Simulation summary

When trigonal MgCd3Zn2Se6 (P3m1, #156) (+0.8% biaxial strain in the (11-20) plane) is calculated with PBEsol, the energy relative to the unstrained cell is 0.848 meV/atom and the mean in-plane stress, positive in tension is 0.661 GPa.